{"compound": "gaseous Ge(dmamp)2", "system": "name: bis(1-dimethylamino-2-methyl-2-propoxo)germanium", "method": "ωB97X-D3(BJ)", "largest N-Ge-O angle [degrees]": 88, "O-Ge-O angle [degrees]": 99}